Calculated properties

With band alignment in G0W0 (on r2SCAN's bands), we obtain for the (01-12) surface of Ba3CaNb2O9 in P-3m1 an ionization energy (G0W0) of 6.59 eV and an E_vac − E_CBM (G0W0, most stable face) of 1.84 eV.
Calculations on the (0001) surface of Na2ZrI6 in R-3 with band alignment in G0W0 (on r2SCAN's bands) yield an ionization energy (G0W0) of 7.81 eV and an E_vac − E_CBM (G_0W_0) of 4.24 eV.
With band alignment in G0W0 (on r2SCAN's bands), we obtain for the (121) surface of HoScO3 in Pnma (remark: 4f levels left out) an ionization energy (G0W0) of 7.99 eV, an E_vac − E_CBM (G_0W_0) of 0.75 eV, a hole barrier height Φh from rutile-phase TiO₂ (G0W0) of -0.18 eV, a G₀W₀ limiting barrier height for carriers from rutile TiO₂ of -0.18 eV and an electron barrier height Φe from rutile-phase TiO₂ for the most stable surface in G0W0 of 4.03 eV.
Calculations on the (311̄) bismuth dioxide surface in C2/c (against: water) with band alignment in G0W0 (on r2SCAN's bands) (remark: a learned potential puts a cut that couldn't be used 0.19 J/m² lower) yield an ionization energy (G0W0) of 8.08 eV, an E_vac − E_CBM (G_0W_0) of 5.57 eV, a conduction-band margin for H₂ generation at pH 7 from one-shot GW of -1.54 eV, a G0W0 driving force for oxygen evolution at pH 7 of 2.83 eV and a minimum band-edge margin for straddling the water redox potentials at neutral pH at the G₀W₀ level of -1.54 eV.
Calculations on the (010) Bi₃AlO₆ surface in Cmc2₁ with band alignment in G0W0 (on r2SCAN's bands) (remark: the crystal distorts in a learned potential) yield an ionization energy (G0W0) of 7.11 eV and an E_vac − E_CBM (G_0W_0) of 3.33 eV.
With band alignment in G0W0 (on r2SCAN's bands), we obtain for the (001) NaMgAs surface in P4/nmm an ionization energy (G0W0) of 3.89 eV and an E_vac − E_CBM (G0W0, most stable face) of 1.50 eV.
Calculations on the (110) surface of CdBeS2 in I-42d with band alignment in G0W0 (on r2SCAN's bands) yield an ionization energy (G0W0) of 7.42 eV and an E_vac − E_CBM (G0W0, most stable face) of 3.43 eV.
Calculations on the (010) RbPrCdTe₃ surface in Cmcm with band alignment in G0W0 (on r2SCAN's bands) (remark: 4f levels left out) yield an ionization energy (G0W0) of 4.43 eV, an E_vac − E_CBM (G_0W_0) of 1.63 eV, a hole barrier height Φh from rutile-phase TiO₂ (G0W0) of -3.75 eV, a G₀W₀ limiting barrier height for carriers from rutile TiO₂ of -3.75 eV and an electron barrier height Φe from rutile-phase TiO₂ for the most stable surface in G0W0 of 3.16 eV.
With band alignment in G0W0 (on r2SCAN's bands), we obtain for the (111) Zn₃P₂S₈ surface in P4̄n2 an ionization energy (G0W0) of 7.30 eV and an E_vac − E_CBM (G0W0, most stable face) of 3.26 eV.
With band alignment in G0W0 (on r2SCAN's bands), we obtain for the (110) surface of zinc-blende CdSe in F-43m an ionization energy (G0W0) of 6.79 eV and an E_vac − E_CBM (G0W0, most stable face) of 5.06 eV. When CdSe (P63mc) is measured, the electron affinity is 4.95 eV (approximate value). When CdSe (wurtzite, P63mc) is measured, the ionisation energy is 6.62 eV ((110) face, photothreshold).
With band alignment in G0W0 (on r2SCAN's bands), we obtain for the (010) germanium ditelluride surface in Fdd2 an ionization energy (G0W0) of 6.02 eV, an E_vac − E_CBM (G_0W_0) of 4.55 eV, a conduction-band margin for H₂ generation at pH 7 from one-shot GW of -0.53 eV, a G0W0 driving force for oxygen evolution at pH 7 of 0.77 eV and a limiting overpotential available for splitting neutral water at the most stable facet from one-shot GW of -0.53 eV.
With band alignment in G0W0 (on r2SCAN's bands), we obtain for the (100) Sr₃Ga₂O₆ surface in P2₁ (remark: from the mean of two faces 0.7 eV apart) an ionization energy (G0W0) of 5.96 eV and an E_vac − E_CBM (G0W0, most stable face) of 0.36 eV.